Computed values

GGA-PBE gives a 2D form of GeBi2Te4 (+1% equibiaxial in-plane strain) (remark: doubtful) an ionization potential of 4.68 eV.

vdW-DF-cx predicts that a 2D form of ordered GeS0.25Se0.25Te0.5 (+3.2% equibiaxial in-plane strain) has an ionization potential of 4.73 eV.

GGA-PBE predicts that a 2D form of ordered TiSe1.5S1.5 (with the lattice vectors of Hf2Se3S3) (remark: doubtful) has an ionization potential of 5.37 eV.

HSE06@PBE predicts that a 2D form of BiSbTe3 (-1.5% in-plane uniaxial strain perpendicular to the shortest lattice vector) has an ionization potential of 5.20 eV.

GGA-PBE gives a 2D form of BiSbGa2Te6 (+6% equibiaxial in-plane strain) (remark: doubtful) an ionization potential of 5.27 eV.

WC gives a sheet of BiGaTe3 (on the lattice of BiSbTe3) (remark: doubtful) an ionization potential of 4.50 eV.

PW91 gives a 2D form of GeSSe (+2% equibiaxial in-plane strain) (remark: doubtful) an ionization potential of 6.34 eV.

GGA-PBE gives a 2D form of Bi2Te2Se (+2% equibiaxial in-plane strain) (remark: doubtful) an ionization potential of 6.02 eV.

WC predicts that a 2D form of SnSiCS (remark: doubtful) has an ionization potential of 4.34 eV.

r²SCAN gives a 2D form of Bi3SbTe6 (+1.6% equibiaxial in-plane strain) an ionization potential of 5.54 eV.

GGA-PBE predicts that a sheet of TiSnS4 (+2.4% biaxial strain in its plane) has an ionization potential of 6.57 eV.

r²SCAN gives a 2D form of Sb2Te3 (+1% equibiaxial in-plane strain) an ionization potential of 5.19 eV.

PBEsol+D3 predicts that a 2D form of InS (+1.5% equibiaxial in-plane strain) has an ionization potential of 6.36 eV.

optB88-vdW gives a 2D form of GaS an ionization potential of 6.37 eV.

RPBE predicts that a sheet of NaSbSeTe (-1.2% uniaxial strain along a shortest lattice vector) has an ionization potential of 4.81 eV.

GGA-PBE predicts that a 2D form of BN (uniaxially strained by +2.4% along a shortest lattice vector) has an ionization potential of 5.85 eV.

RPBE gives a 2D form of SnSb2Se2Te2 (uniaxially strained by +0.8% along a shortest lattice vector) (remark: doubtful) an ionization potential of 4.52 eV.

GGA-PBE predicts that a 2D form of ordered W0.5Mo0.5O3 (remark: doubtful) has an ionization potential of 8.01 eV.

HSE06@PBE predicts that a 2D form of HfSn2S5Se (+0.75% equibiaxial in-plane strain) (remark: doubtful) has an ionization potential of 6.93 eV.

DFT-LDA predicts that a sheet of SnAsSe3 (+2.4% uniaxial strain in its plane, at right angles to a shortest lattice vector) has an ionization potential of 5.30 eV.

HSE predicts that a 2D form of ordered Sn0.5Si0.25Ge0.25Se2 has an ionization potential of 6.28 eV.

HSE gives a 2D form of ordered Sn0.5Ge0.5Se (+2.4% equibiaxial in-plane strain) (remark: doubtful) an ionization potential of 5.37 eV.

r²SCAN predicts that a 2D form of Ge2PBr (+1% equibiaxial in-plane strain) has an ionization potential of 5.66 eV.

GGA-PBEsol gives a 2D form of SnBrI (with the lattice vectors of PbBrI) (remark: doubtful) an ionization potential of 6.30 eV.

vdW-DF-cx predicts that a 2D form of ordered MoS1.5Se0.5 (remark: doubtful) has an ionization potential of 6.06 eV.

GGA-PBE predicts that a 2D form of PtS2 (with the lattice vectors of PtSe2) has an ionization potential of 6.22 eV.

r²SCAN predicts that a sheet of GeS (+1.5% biaxial strain in its plane) has an ionization potential of 5.42 eV.

PW91+U predicts that a sheet of NiBr2 has an ionization potential of 6.95 eV.

GGA-PBE predicts that a 2D form of Ge2SbAlS5 (-0.8% equibiaxial in-plane strain) (remark: doubtful) has an ionization potential of 4.71 eV.

GGA-PBE gives a 2D form of ordered W0.5Mo0.5Te2 an ionization potential of 4.80 eV.

GGA-PBEsol gives a 2D form of TiSSe (remark: doubtful) an ionization potential of 6.22 eV.

HSE predicts that a 2D form of GaN has an ionization potential of 6.09 eV.